{"compound": "β′-gadolinium molybdate", "system": "(110) facet", "method": "DFT (r2SCAN)", "remark": "perhaps lowered by a distortion", "E_surf [J/m²]": 0.56}
{"compound": "Rb2PbO2", "space_group": "P-1", "system": "(011) surface", "method": "r²SCAN+rVV10", "E_surf [J/m²]": 0.33}
{"compound": "cubic Al6 Mg4 O12 S1", "space_group": "I-43m, #217", "system": "(321) facet", "method": "DFT (r2SCAN)", "remark": "may be polar", "E_surf [J/m²]": 1.76}
{"compound": "tetragonal Ba6 H1 O1 Rb2 Sb5", "space_group": "I4/mcm, #140", "system": "(110) facet", "method": "r²SCAN+rVV10", "E_surf [J/m²]": 0.64}
{"compound": "NaIn2PSe2", "space_group": "I-4m2", "system": "(118) surface", "method": "r²SCAN+rVV10", "E_surf [J/m²]": 0.58}
{"compound": "KPt5", "space_group": "P6/mmm", "system": "(30-31) surface", "method": "DFT (r2SCAN)", "E_surf [J/m²]": 1.29}
{"compound": "rhombohedral Al6 La2 Ni1 Si4", "space_group": "R-3m, #166", "system": "(10-14) facet, spin-restricted", "method": "DFT (r2SCAN)", "E_surf [J/m²]": 1.11}
{"compound": "monoclinic Cl1 S1 V1", "space_group": "C2/m, #12", "system": "(100) facet", "method": "r²SCAN+rVV10", "E_surf [J/m²]": 0.14}
{"compound": "K4Na2Si6O15", "space_group": "C2/c", "system": "(201) surface", "method": "DFT (r2SCAN)", "E_surf [J/m²]": 0.80}
{"compound": "cubic Hg1 Se4 Zn3", "space_group": "P-43m, #215", "system": "(210) facet", "method": "DFT (LDA)", "E_surf [J/m²]": 0.58}
{"compound": "trigonal Ba1 Ni1 O6 Te1", "space_group": "P312, #149", "system": "(10-11) facet, spin-restricted", "method": "r²SCAN+U", "remark": "may be polar", "E_surf [J/m²]": 1.05}
{"compound": "tetragonal Ag4 Se5 Te1", "space_group": "I4/m, #87", "system": "(310) facet", "method": "DFT (r2SCAN)", "E_surf [J/m²]": 0.28}